First-principles data

Ac₂GeI₂ in R-3m, No. 166 | r2SCAN+rVV10 shifted to the HSE06 gap | refractive index perpendicular to the c axis at 589 nm 2.08 | index of refraction for c-polarized light (589 nm) 3.00
Ca₃AlN₃ in P2₁/c, No. 14 | r2SCAN shifted to the HSE06 gap | refractive index at 589 nm in a direction 16° from the a axis 2.33 | refractive index at 589 nm at 12° to the c axis 2.35 | index of refraction along b at a wavelength of 589 nm 2.36
rosiaite-type calcium metaantimonate | r2SCAN shifted to the HSE06 gap | refractive index perpendicular to the c axis at 589 nm 1.86 | index of refraction for c-polarized light (589 nm) 1.79
orthorhombic cesium lead chloride in Pnma, No. 62 | r2SCAN shifted to the HSE06 gap with spin–orbit coupling | index of refraction for a-polarized light (589 nm) 2.13 | index of refraction along b at a wavelength of 589 nm 2.16 | index of refraction for c-polarized light (589 nm) 2.12